Calculated properties

crystal; symmetry; experimental value; theory; density [g/cm³]; energy above competing phases [meV/atom]; cohesive energy [eV/atom]; states at Fermi level [per eV per atom]
C40 TiSi2; P6222; TiSi2 (Fddd): density = 4.1 g/cm³; r2SCAN; 4.12; 39; 5.17; 0.39
BaPd4Ga6; P-6m2; -; r2SCAN; 8.28; 56; 3.81; 0.31